First-principles data

SiH2(NEt2)2 adsorbed on bare bixbyite Y2O3(111), undissociated, 0.52 molecules/nm² / r²SCAN+rVV10 (remark: not checked against measurements) / binding energy to the surface (negative if bound): -2.38 eV